Calculated properties

chalcopyrite CuGaTe2 (I-42d), Zn substituting for Ga, 1 in 8; DFT (PBEsol); substitution energy: 0.03 eV
rhombohedral SnPb₄SSe₄ (R3m), S-site P, substitution level 1/4; HSE06 hybrid DFT (remark: doubtful); substitution energy: 1.65 eV